DFT results

According to r2SCAN+D3(BJ)-ATM, ZnAg$_{2}$SiSe$_{2}$S$_{2}$ (C2, monoclinic) has a mean clamped-ion dielectric constant of 6.465 and an orientationally averaged refractive index in the long-wavelength limit of 2.543.
At the DFT-PBEsol level, TeSeO$_{6}$ (R-3, rhombohedral) (remark: doubtful) shows a mean clamped-ion dielectric constant of 6.404 and an orientationally averaged refractive index in the long-wavelength limit of 2.531.
At the DFT-PBEsol level, Ba$_{4}$N$_{2}$HBr (R-3m, rhombohedral) ((0001) biaxial strain, ε = +0.75%) (remark: doubtful) shows a mean clamped-ion dielectric constant of 6.248 and an orientationally averaged refractive index in the long-wavelength limit of 2.500.
Experiment gives unstrained ZnS (phase not stated) an electronic permittivity of 5.1. Experiment gives unstrained ZnS (zincblende, F-43m) a refractive index of 2.25 (at 10600 nm). According to r2SCAN+D4, 8H-ZnS (P6$_{3}$mc, hexagonal) ((11-20) biaxial strain, ε = +0.8%) has a mean clamped-ion dielectric constant of 5.421 and an orientationally averaged refractive index in the long-wavelength limit of 2.328.
At the PBEsol+U level, ZnCdMg$_{2}$Se$_{4}$ (P-42m, tetragonal) (at the lattice parameters of Mg$_{2}$CdZnS$_{4}$) shows a mean clamped-ion dielectric constant of 5.883, an orientationally averaged refractive index in the long-wavelength limit of 2.425 and an optical birefringence (extraordinary minus ordinary) of -0.027.
According to AK13, the gallium aluminum indium phosphide Ga2AlInP4 (Cm, no. 8) has a mean clamped-ion dielectric constant of 9.230 and an orientationally averaged refractive index in the long-wavelength limit of 3.038.
At the DFT-PBEsol level, KSbTe$_{2}$ (C2/c, monoclinic) (remark: doubtful) shows a mean clamped-ion dielectric constant of 9.321 and an orientationally averaged refractive index in the long-wavelength limit of 3.053.
At the DFT-PBEsol level, K2Au2ICl3 (Cm) shows a mean clamped-ion dielectric constant of 2.837 and an orientationally averaged refractive index in the long-wavelength limit of 1.684.
At the DFT (r2SCAN) level, ZnMgLi$_{2}$K$_{2}$Te$_{4}$ (Cm, monoclinic) shows a mean clamped-ion dielectric constant of 4.882 and an orientationally averaged refractive index in the long-wavelength limit of 2.209.
According to HLE16, TiAg$_{2}$BeSe$_{4}$ (I-4, tetragonal) has a mean clamped-ion dielectric constant of 7.369 and an orientationally averaged refractive index in the long-wavelength limit of 2.715.
At the DFT (r2SCAN) level, BiPTe$_{2}$I$_{2}$ (Pm, monoclinic) (remark: doubtful) shows a mean clamped-ion dielectric constant of 11.62 and an orientationally averaged refractive index in the long-wavelength limit of 3.408.
At the DFT-PBEsol level, Zn$_{6}$Se$_{2}$TeS$_{3}$ (P1, triclinic) shows a mean clamped-ion dielectric constant of 7.108 and an orientationally averaged refractive index in the long-wavelength limit of 2.666.
According to EV93, RbC$_{2}$N$_{2}$Br (C2/m, monoclinic) ((001) biaxial strain, ε = -0.75%) has a mean clamped-ion dielectric constant of 2.226 and an orientationally averaged refractive index in the long-wavelength limit of 1.492.
According to HLE16, Cd$_{3}$MgSe$_{2}$Te$_{2}$ (Amm2, orthorhombic) has a mean clamped-ion dielectric constant of 5.183 and an orientationally averaged refractive index in the long-wavelength limit of 2.276.
At the DFT-PBEsol level, TaNa$_{2}$RbSe$_{4}$ (I-42m, tetragonal) shows a mean clamped-ion dielectric constant of 4.431, an orientationally averaged refractive index in the long-wavelength limit of 2.105 and an optical birefringence (extraordinary minus ordinary) of 0.019.
According to r2SCAN+D3(BJ), InGaS2Te (Cc) has a mean clamped-ion dielectric constant of 5.639 and an orientationally averaged refractive index in the long-wavelength limit of 2.375.
At the DFT (r2SCAN) level, TlAlK$_{2}$Te$_{4}$ (I-42m, tetragonal) (remark: doubtful) shows a mean clamped-ion dielectric constant of 7.128 and an orientationally averaged refractive index in the long-wavelength limit of 2.670.
At the DFT (r2SCAN) level, Pb$_{4}$MgS$_{5}$ (Immm, orthorhombic) (remark: doubtful) shows a mean clamped-ion dielectric constant of 11.39 and an orientationally averaged refractive index in the long-wavelength limit of 3.376.
At the DFT (r2SCAN) level, cubic spinel In$_{2}$ZnO$_{4}$ shows a mean clamped-ion dielectric constant of 4.219, an orientationally averaged refractive index in the long-wavelength limit of 2.054 and an optical birefringence (extraordinary minus ordinary) of 0.000.
According to DFT (r2SCAN), BaSiCl6 (Fm-3m) has a mean clamped-ion dielectric constant of 2.442, an orientationally averaged refractive index in the long-wavelength limit of 1.563 and an optical birefringence (extraordinary minus ordinary) of 0.000.
According to r2SCAN+D3(BJ), Y$_{2}$Se$_{3}$ (C2/m, monoclinic) has a mean clamped-ion dielectric constant of 6.276 and an orientationally averaged refractive index in the long-wavelength limit of 2.505.
According to DFT (r2SCAN), SnInCuS$_{4}$ (I-4, tetragonal) (remark: doubtful) has a mean clamped-ion dielectric constant of 7.107, a mean phonon thermal conductivity κ$_{ph}$ at a temperature of 300 K of 6.747 W m-1 K-1, a lattice thermal conductivity perpendicular to the c axis at room temperature of 5.775 W m-1 K-1, a κ$_{L}$,c(300 K) of 8.691 W m-1 K-1, a Tr(κ$_{L}$)/3 at room temperature with zero isotopic mass variance of 6.845 W m-1 K-1 and an orientationally averaged refractive index in the long-wavelength limit of 2.666.
At the r2SCAN+D3(BJ) level, BaSr2Ca2O5 (C2/m) shows a mean clamped-ion dielectric constant of 3.641 and an orientationally averaged refractive index in the long-wavelength limit of 1.908.
At the DFT-PBEsol level, In$_{2}$AgLiSe$_{2}$S$_{2}$ (C2, monoclinic) (remark: doubtful) shows a mean clamped-ion dielectric constant of 7.098 and an orientationally averaged refractive index in the long-wavelength limit of 2.664.
At the DFT-PBEsol level, ZrBa$_{6}$Se$_{6}$S$_{2}$ (I4/mmm, tetragonal) shows a mean clamped-ion dielectric constant of 5.427, an orientationally averaged refractive index in the long-wavelength limit of 2.330 and an optical birefringence (extraordinary minus ordinary) of -0.003.
At the DFT (r2SCAN) level, CsRb3N6I2 (P4) shows a mean clamped-ion dielectric constant of 2.758, an orientationally averaged refractive index in the long-wavelength limit of 1.661 and an optical birefringence (extraordinary minus ordinary) of -0.113.
At the r2SCAN+D3(BJ) level, NaSbTe$_{2}$ (C2/m, monoclinic) (remark: doubtful) shows a mean clamped-ion dielectric constant of 13.97 and an orientationally averaged refractive index in the long-wavelength limit of 3.738.
At the DFT-PBEsol level, InNaSe$_{2}$ (P-3m1, trigonal) (remark: doubtful) shows a mean clamped-ion dielectric constant of 7.702 and an orientationally averaged refractive index in the long-wavelength limit of 2.775.
At the DFT-PBEsol level, CdBr$_{3}$ (C2, monoclinic) shows a mean clamped-ion dielectric constant of 3.745 and an orientationally averaged refractive index in the long-wavelength limit of 1.935.
According to DFT-PBEsol, AuK$_{5}$Br$_{4}$ (C2/m, monoclinic) has a mean clamped-ion dielectric constant of 2.868 and an orientationally averaged refractive index in the long-wavelength limit of 1.693.
According to DFT-PBEsol, Sn2Ta2O7 (C2/m) has a mean clamped-ion dielectric constant of 6.449 and an orientationally averaged refractive index in the long-wavelength limit of 2.539.
At the EV93 level, Sc2AlF9 (P-3m1) shows a mean clamped-ion dielectric constant of 2.098, an orientationally averaged refractive index in the long-wavelength limit of 1.448 and an optical birefringence (extraordinary minus ordinary) of 0.001.